At the r2SCAN level, V2Rh3 (space group Immm) (at 16 GPa) shows a N(E) within ~0.2 eV of E_F of 0.919 states/eV per atom. At the HSE06 level, Ca2Ge (space group Fm-3m) (+0.75% biaxial strain in the (001) plane) shows a theoretical minimum direct band gap of 1.070 eV. According to r2SCAN, Cu3Ag (space group Cmmm) has an enthalpy of formation of 0.12 eV/atom. At the r2SCAN+SOC level, As1 Bi2 Sc4 Te1 (space group Cmmm) shows an enthalpy of formation of -1.15 eV/atom. According to HSE06, Al1 Pd2 Sr1 Ti1 (space group I-4m2) has a mean atomic volume of 20.5 Å^3/atom. At the r2SCAN level, Ga4PAsSb2 (space group Pmm2) shows a theoretical minimum direct band gap of 0.380 eV. According to DD-PBE0, Al1 In2 N4 Sc1 (space group R-3m) (ε_biax = +1.2% in the (0001) plane) has a theoretical minimum direct band gap of 2.621 eV. At the PBEsol level, Mg4 Rb1 Sb3 (space group P4/mmm) (at a pressure of 8 GPa) (remark: doubtful: the gap is so narrow that the bands may be crossed or inverted) shows a theoretical band-gap energy of 0.05 eV. At the WC level, Au1 Cu4 Er1 (space group F-43m) shows a net magnetization of 0.42 μB/atom. At the SCAN level, GaAlB2As4 (space group Pm) (remark: doubtful: it includes the strain energy of another functional's geometry) shows an enthalpy of formation of -0.05 eV/atom. At the PBEsol level, B31 nickel monosilicide ([001] axis strained by -3%, remaining dimensions unchanged) shows a ρ(300 K) of 8.2 μΩ cm. As measured, NiSi (Pnma) has a resistivity of 20.3 μΩ cm (bulk material, depends strongly on preparation). According to PBEsol, Cu3O (space group P-31m) (at 12 GPa) has a mean atomic volume of 9.9 Å^3/atom.